bare Mo(110) slab, reaction [C5H4N]* + HfCl4 → Cl* + [C5H4N]HfCl3* at a full inhibitor layer of pyridine (bound by pyridine → C5H4N* + ½ H2; 4.6 per nm²), supercell area of 1.54 nm² by r2SCAN+rVV10 → QTAIM charge of the reacting Mo atom at the transition state 0.41 e, QTAIM charge of the reacting N atom at the transition state -1.20 e, QTAIM charge of the reacting Hf atom at the transition state 2.32 e, QTAIM charge of the reacting Cl atom at the transition state -0.62 e